Simulation summary

| Crystal | System | Method | Remark | Density of atomic contacts across the interface between film-side Zr and electrode-side Ru [per nm²] | Closest Zr(film)···Ru(electrode) contact [Å] | Average length of interfacial contacts between Zr atoms of the film and Ru atoms of the electrode [Å] |
|---|---|---|---|---|---|---|
| a shorted capacitor of polar (Pca21) Hf0.5Zr0.5O2 (001) between O-ended RuO2(100) electrodes | 8 cation planes thick, ordered alloy, rutile RuO2 strained to fit the film, abrupt single-domain model, polarization counted from cubic fluorite, with 1/2 N added for each outermost cation at its top interface, polarized away from the top interface, at the interface that the polarization points toward | r2SCAN+rVV10 | not checked against measurements; the film reconstructed here | 7.6 | 2.95 | 3.23 |
| zero-bias MIM junction of FE ZrO2(111) (Pca2_1) with Ru(0001) on both sides | 6 cation planes thick, hcp Ru strained to fit the film, abrupt single-domain model, polarization counted from cubic fluorite, with 1 O removed for each outermost cation at its top interface, polarized toward the top interface, at the interface that the polarization points toward | r2SCAN+rVV10 | not checked against measurements | 39.4 | 2.56 | 3.12 |